DFT results

formula & space group & case & theory & result \\
\hline
alpha-Bi2SeO5 & Aem2 & - & PBE+D3(BJ) & largest Se–ligand distance in the first coordination shell 1.748 Å \\
Cd4SSe2Te & Cm & uniaxially strained by -2% along [010] & DFT-PBE & largest Se–ligand distance in the first coordination shell 2.700 Å; average strain perpendicular to the loading direction 0.671 % \\
Se & Pmma & +1.5% biaxial strain in the (001) plane & r2SCAN+D3(BJ) & largest Se–ligand distance in the first coordination shell 2.741 Å; strain along the (001) plane normal -1.484 % \\
NbW2MoSe8 & Pmm2 & +3% uniaxial strain along [001] & PBE+D3(BJ) & largest Se–ligand distance in the first coordination shell 2.605 Å; average strain perpendicular to the loading direction -0.535 % \\
YCuSe2 & P2_1/c & -1.5% biaxial strain parallel to (100) & DFT-PBEsol & largest Se–ligand distance in the first coordination shell 2.518 Å; strain along the (100) plane normal 1.543 % \\
Sn4S7Se & Cm & uniaxially strained by -2% along [001] & PBE+D3(BJ) & largest Se–ligand distance in the first coordination shell 2.694 Å; average strain perpendicular to the loading direction 0.582 % \\
W2S3Se & Cm & -0.5% uniaxial strain along [010] & PBE+D3(BJ) & largest Se–ligand distance in the first coordination shell 2.539 Å; average strain perpendicular to the loading direction 0.103 % \\
Pb6S5Se & C2/m & P = 4 GPa & DFT-PBEsol & largest Se–ligand distance in the first coordination shell 2.965 Å; relative volume variation -5.774 % \\
HfNbSe4 & P2/m & at 1 GPa & r2SCAN+D3(BJ) & largest Se–ligand distance in the first coordination shell 2.642 Å; relative volume variation -2.595 % \\
NbW3Se8 & Pmm2 & -3% biaxial strain parallel to (010) & PBE+D3(BJ) & largest Se–ligand distance in the first coordination shell 2.559 Å; strain along the (010) plane normal 1.204 % \\
MgZn2Se3 & Imm2 & uniaxially strained by +1.5% along [001] & DFT-r2SCAN & largest Se–ligand distance in the first coordination shell 2.574 Å; average strain perpendicular to the loading direction -0.570 % \\
PbSnSSe & Amm2 & uniaxially strained by -0.8% along [100] & rev-vdW-DF2 & largest Se–ligand distance in the first coordination shell 3.008 Å; average strain perpendicular to the loading direction 0.272 % \\